DFT results

A Ga atom (in C2H6GaO; bonded to O and C, and to 2 O of the surface) of the adsorbed product of the step O-GaEt2* + H2O → O-GaEt(OH)* + C2H6 (earlier: GaEt3 binds at O-H and loses Et as C2H6) on α-cristobalite SiO2(101) with 4.9 Q³ silanols/nm² (θ = 0.61 nm⁻²) was studied in r2SCAN+rVV10 (remark: the product may have lower forms), where its length of the Ga–O bond equals 1.82 Å, its length of the Ga–C bond equals 1.95 Å, its length of the shortest bond from gallium to surface oxygen equals 1.81 Å, its largest Ga(adsorbate)–O(surface) bond distance equals 2.16 Å and its height above the topmost non-hydrogen atom of the adsorbate-free surface equals 1.0 Å.